Calculations on substitutional sodium in Mo [Im-3m] with PBEsol on r2SCAN geometries (remark: not checked against measurements) yield a dissolution energy of Na, referenced to bulk Na of 3.24 eV.
With ωB97M(2)//PBE0-D3(BJ), we obtain for the gas-phase reaction TaF5 + H2 → TaHF4 + HF (remark: not checked against measurements) a reaction enthalpy ΔHr at T = 298 K of 159.0 kJ/mol.